[PET-OMat-S (machine-learned potential)] Y2Pd6B(10-11) surface (#166), 9.7-Å-thick slab (remark: doubtful): E_surf = 1.04 J/m²
[MACE-MPA-0 (machine-learned potential)] MnAuCuAl (#216): average volume per atom = 14.8 Å^3/atom
[AM05] InAl5AsSb5 (#156), Al-site Ge (site 1 of 5), site fraction 1/20 (remark: doubtful: the moment doesn't fit the electron count, so bands are partly filled on this k-mesh): net spin magnetisation per cell = 0.517 Bohr magnetons, largest atomic spin magnetic moment = 0.096 Bohr magnetons
[DFT-PBEsol] IrCo4Al5 (#65), neutral Al vacancy defect (next to 4 Co and 4 Ir), calculated in a cell of 40 atoms: D(E) averaged from about 0.4 eV below to about 0.4 eV above E_F = 0.389 states/eV per atom
[DFT-r2SCAN] Sr2AuIn7 (#99), neutral interstitial N atom, 30-atom host supercell, chemical potentials taken from the elemental phases: E_form = 0.68 eV
[BEEF-vdW] HfZrCTe (#186), Te-site I, site fraction 1/8: D(E) averaged from about 0.4 eV below to about 0.4 eV above E_F = 0.299 states/eV per atom
[DFT-r2SCAN] ScAgGe (#187), Ge-site Ga, site fraction 1/12: unit-cell edge length a = 4.337 Å, unit-cell parameter c = 6.908 Å, average distance from the dopant site to its 10 nearest neighbors = 2.866 Å, ΔV_atom/V_atom = 0.070 %
[N12] Zr3MnAl3Si2 (#189) (remark: doubtful: it includes the strain energy of another functional's geometry): enthalpy of formation = -0.78 eV atom⁻¹
[PBEsol+D3(BJ)] CsLaTe2(11-20) surface (#160), 9.3-Å-thick slab: electron affinity (EA) = 2.36 eV
[PBEsol+DMFT] TiCl2 (C2/m): max. long-lived d moment (PM state) = 0.160 Bohr magnetons, largest instantaneous d-shell moment m_inst = 1.558 Bohr magnetons
[DFT-HSE06] CaPdBN (#129), N-site O, site fraction 1/8: calculated energy of the lowest unoccupied state relative to the highest occupied state = 0.000 eV
[r2SCAN+rVV10] K2MgH4Cr2O10 (#2): calculated largest gap near E_F = 3.265 eV, calculated energy of the lowest unoccupied state relative to the highest occupied state = 3.265 eV